Within RPBE, Ru(0001) with a top layer of Os<sub>3</sub>Re and a subsurface layer of Re (400 °C, 100 Pa) is found to have an E<sub>exch</sub> with layer 2 (minimum) of 0.20 eV and an activation energy for OH + H of 0.93 eV.
Within r2SCAN, delafossite CuGaO2 (R-3m) is found to have a volumetric mass density of 6.30 g/cm3 and an E<sub>coh</sub> per atom of 4.61 eV atom⁻¹. In experiments on it, the density is 6.034 g/cm³ (X-ray).
Within our DFT code (PBEsol), HfO2: monoclinic HfO2 with 1 Ag, 2 N and 1 H added, and 3 O removed, structure 1c5213 is found to have an energy relative to the initial configuration of -0.37 eV.
Within PBE, the cubic IrPtBe<sub>2</sub> (100) surface (Fm-3m, cubic) is found to have a γ<sub>surf</sub> of 2.48 J m⁻².
Within VASP (PBE), Ag deposited on +2%-strained Ag(100) at 270 K and 0.001 ML/s is found to have a barrier for diffusion down a step of 0.600 eV, a log10 of the number of islands per cm² of 11.70, an uncovered seed fraction at 1 ML of 27.7 % and an atoms exchanged into the seed of 0.0 %.
the monoclinic CsTaNbS<sub>4</sub> (101) surface (P2<sub>1</sub>/m, monoclinic) was studied in r2SCAN, where its γ<sub>surf</sub> equals 0.32 J m⁻².
A neutral O vacancy in AlAsO4 (Cmmm) (O-rich) was studied in r2SCAN, where its E<sub>form</sub> equals 4.09 eV.
hexagonal KSiBO<sub>4</sub> (P6<sub>3</sub>, hexagonal) was studied in HSE06, where its calculated direct gap E<sub>g</sub>^dir equals 7.40 eV.
Within r2SCAN, ZrCu3As2 (P-3m1) is found to have a mean atomic volume of 15.2 Å³ per atom.
Within PBE, the trigonal Sr<sub>2</sub>Ce<sub>4</sub>Rh<sub>11</sub> (0001) surface (P-3m1, trigonal) is found to have a γ<sub>surf</sub> of 0.33 J m⁻².
triclinic sodium hexafluorohafnate (P-1, triclinic) was studied in r2SCAN, where its calculated direct gap E<sub>g</sub>^dir equals 7.84 eV.
Within r2SCAN, tetragonal CoZnGe (P4/nmm, tetragonal) is found to have a formation energy per atom of -0.05 eV atom⁻¹.
the hexagonal LuAuSi (10-11) surface (P-6m2, hexagonal) was studied in r2SCAN+rVV10, where its γ<sub>surf</sub> equals 1.81 J m⁻².
Within r2SCAN, Si6P2S (Pmma) is found to have an area-averaged γ of the equilibrium crystal shape (ECS) of 0.77 J m⁻², a percentage area of the main crystallographic form in the equilibrium habit of 35 %, a Wulff shape flatness of 1.33, a Wulff shape elongation of 1.17, a sphericity Ψ of the equilibrium particle shape of 0.90 and a 5 nm particle formation energy of 0.007 eV atom⁻¹.
orthorhombic lithium imide (Pnma, orthorhombic) was studied in r2SCAN+rVV10, where its formation energy per atom equals -0.60 eV atom⁻¹. When Li2NH (cubic) is measured, the formation enthalpy is -221 kJ/mol (298 K).
alpha-gallium oxide was studied in r2SCAN+rVV10, where its total magnetic moment per atom equals 0.00 μB per atom.